Simulation summary

bulk SnF₄ crystal in I4/mmm, etch reaction SnF4(s) + 2 H2(g) → SnH2F2(g) + 2 HF(g)
functional: RPBE//r2SCAN+rVV10
remark: only r2SCAN+rVV10 has a lab check's verdict
overall reaction energy per atom removed: 0.65 eV

5-coordinated surface site of GaF₃ (011̄2), reaction Ga* + 3 F* + THF(g) → Ga vacancy + GaF3(THF)(g) at a top Ga atom (originally bonded to 5 F), simulation cell with a 2.01 nm² cross-section parallel to the surface
functional: HSE06-D3(BJ)//r2SCAN+rVV10
remark: not checked against measurements
overall reaction energy per atom removed: 2.87 eV